Calculated properties

Q: What does PBEsol give for Mn₂PtPd₂Co₄ (C2/m)?
A: The volumetric mass density is 11.03 g/cc, the average nearest-neighbor distance is 2.505 Å, the lattice parameter a is 11.16 Å, the unit-cell edge length b is 3.649 Å, the c is 5.885 Å and the cell angle beta (conventional cell) is 108.7 deg.

Q: What does GFN1-xTB (tight binding) give for Ga₄PAs₂Bi (P4̄m2)?
A: The cell volume per atom is 26.6 A^3/atom.

Q: What does PBEsol give for TlHgInBrCl5 (P1)?
A: The polycrystalline longitudinal elastic wave velocity vl is 2.313 km s⁻¹, the S-wave velocity of the polycrystalline material is 1.061 km s⁻¹ and the Debye temperature derived from elastic moduli is 113.9 K.

Task: estimate the PET-MAD-S 1.6 (machine-learned potential) result for RuTa₅ (Cmmm).
Answer: lowest q = 0 optical phonon frequency ν_opt (minus sign if imaginary) 84.67 1/cm

Task: estimate the r2SCAN result for the neutral C interstitial in Zn₃Cu₃Au₂ (Pmmm) (32-site supercell, all Δμ = 0 relative to the elemental phases).
Answer: ΔEf 2.64 eV

Task: estimate the PBEsol result for a neutral O interstitial in MgRuAs (Pnma) (24-atom cell, from the pure elements).
Answer: ΔEf -1.66 eV

Task: estimate the r2SCAN result for La₂₆As₁₃Te₁₂Br (R3).
Answer: lattice parameter a 15.76 Å and c 23.29 Å

Task: estimate the HSE06 result for MoNa₃O₃F₃ (R3).
Answer: ΔHf -2.50 eV per atom

Q: What does PBEsol give for a (110)-oriented Sn₆Au₂Mn surface (Immm) (d_slab = 11.1 Å)?
A: The specific surface energy is 0.57 J m⁻².

Task: estimate the r2SCAN result for a neutral Rb vacancy defect in Cd₂RbCsP₂ (P3̄m1) (24-atom simulation cell).
Answer: average nearest-neighbor outward relaxation at the defect site -0.001 Å and maximum host-atom displacement 0.101 Å

Task: estimate the HSE06 result for a F-on-O substitution (site 2 of 4) in TaScO₄ (Pmn2₁) (1 out of 16).
Answer: theoretical widest gap in the density of states around EF 5.530 eV and theoretical energy gap between occupied and unoccupied states 0.000 eV

Q: What does PBEsol give for neutral Rh on the Ir site in Sn₂RhIrMg₄ (P6̄m2) (32-site supercell, all Δμ = 0 relative to the elemental phases)?
A: The ΔEf is -0.23 eV.

Q: What does r2SCAN give for Te substituting for Br in Cs2LiIrBr6 (P-3m1) (1 in 18)?
A: The total spin magnetic moment of the cell is 1 Bohr magnetons and the largest on-site spin moment is 0.376 Bohr magnetons.

Q: What does r2SCAN give for a (101̄0)-oriented AlNiYb surface (P6̄2m) (d_slab = 5.7 Å) (remark: doubtful)?
A: The DOS within ~0.2 eV of EF is 2.169 states/eV per atom.

Q: What does PET-OMat-S (machine-learned potential) give for a vanadium-on-W substitution (next to 6 S) in W₃NbS₆Se₂ (Imm2) (1 out of 6) (remark: doubtful: it includes the strain energy of another functional's geometry)?
A: The energy of substitution is 0.10 eV.

Task: estimate the N12 result for a (100)-oriented AlPt₂CaSi surface (P4/nmm) (d_slab = 4.1 Å) (remark: doubtful).
Answer: work function Φ 3.10 eV

Task: estimate the r2SCAN result for a N-on-O substitution (site 7 of 8) in W₂CuLaO₈ (P1̄) (1 out of 16).
Answer: total spin magnetic moment of the cell 1 Bohr magnetons and largest on-site spin moment 0.339 Bohr magnetons

Task: estimate the r2SCAN result for Sr2TiRuO6 (P4/mmm).
Answer: cell volume per atom 12.0 A^3/atom

Q: What does SevenNet-0 (machine-learned potential) give for AuPdCa₂ (P2₁/m)?
A: The lowest q = 0 optical phonon frequency ν_opt (minus sign if imaginary) is 45.67 1/cm.

Task: estimate the HSE06 result for SnPd₄Au (Pm).
Answer: DOS within ~0.4 eV of EF 0.323 states/eV per atom

Q: What does PET-OMat-S (machine-learned potential) give for a (112̄0)-oriented CuNiTa surface (P6̄m2) (d_slab = 4.1 Å)?
A: The specific surface energy is 2.06 J m⁻².

Task: estimate the N12 result for a neutral Nb vacancy defect (site 3 of 3) in Nb₃TaHf₃C₇ (Cm) (42-site supercell, all Δμ = 0 relative to the elemental phases) (remark: doubtful: it includes the strain energy of another functional's geometry).
Answer: ΔEf 8.19 eV

Q: What does PBEsol give for a (112̄0)-oriented Al₂PtIrMg₄ surface (P6̄m2) (d_slab = 6.5 Å)?
A: The work function Φ is 4.08 eV.

Task: estimate the LDA result for a (100)-oriented RuTa₂Sc surface (Immm) (d_slab = 9.5 Å).
Answer: work function Φ 3.80 eV